MACE-MPA-0 (machine-learned potential) predicts that cubic NbCo4Al [F-43m] (-0.75% uniaxial strain along [001]) has a total energy per atom referenced to zero strain of 0.344 meV per atom and a uniaxial tensile stress (negative in compression) of -1.215 GPa.

BEEF-vdW gives rhombohedral MgZn3S2Se2 [R3m] (+1% uniaxial strain along [0001]) a total energy per atom referenced to zero strain of 0.590 meV per atom and a uniaxial tensile stress (negative in compression) of 0.928 GPa.

DFT-PBEsol predicts that hexagonal SiSn [P6_3mc] (+1% biaxial strain in the (0001) plane) has a total energy per atom referenced to zero strain of 2.357 meV per atom and an average of the two in-plane principal stresses (tension taken as positive) of 1.377 GPa.

PET-OMat-S (machine-learned potential) predicts that trigonal MgPb2Se3 [P-3m1] (+1.2% biaxial strain in the (0001) plane) has a total energy per atom referenced to zero strain of 1.741 meV per atom and an average of the two in-plane principal stresses (tension taken as positive) of 0.827 GPa.